According to rev-vdW-DF2 with spin-orbit coupling, 5-layer AbACaCAbABcBCaC MoSe2 (anion positions in capital letters, lowest atomic plane first) (remark: not checked against measurements) has a conduction band minimum relative to the vacuum above (at 0.56 of the way from Γ to K) of -4.431 eV, a share of the conduction band minimum on layer 1 from the bottom of 14 %, a share of the conduction band minimum on layer 2 from the bottom of 42 %, a share of the conduction band minimum on layer 3 from the bottom of 30 %, a share of the conduction band minimum on layer 4 from the bottom of 12 % and a share of the conduction band minimum on layer 5 from the bottom of 2 %.
At the PBEsol on r2SCAN+rVV10 geometries level, a free-standing (101) film of 6 cation layers cut from tetragonal (P42/nmc) ZrO2 (indexed on a 3.6 × 3.6 × 5.2 Å cell, with 2 H2O taken up on each face, doped with 1 Sr for Zr and 1 O vacancy per 45 Å² cell, dopants in the outermost cation layer) (remark: not checked against measurements; sensitive to the arrangement of H) shows a change on doping in the vacuum-level step (face near the dopants minus far face) of -1.08 eV.
At the rev-vdW-DF2 on r2SCAN+rVV10 geometries level, the reaction Ca-O + NH3 → Ca-NH2 + H-O of one molecule with one Ca-O bond in amorphous phase of CaMgSi2O6 (for one 2.38 Å bond chosen for a low-energy transition state, attacked Ca bonded to 5 O, leaving O bonded to 1 Si and 3 Ca at 112°, 118° and 136° to that bond) (remark: barely checked against measurements; a learned potential made the glass; other bonds change too; probably about 0.2 eV too low, to judge by coupled cluster on molecules; the search is unsure in glasses with a metal) shows a transition-state energy (relative to the free gas and the empty glass) of 1.05 eV and an activation barrier (from the molecule's lowest state beside the bond) of 0.87 eV.
According to rev-vdW-DF2, the surface reaction Al(C2H5)Cl_ads → AlCl_ads + C2H5_ads on NiAl(100), Al termination (remark: this method puts whole depositions too far uphill) has a reaction energy (each species adsorbed separately) of -0.52 eV.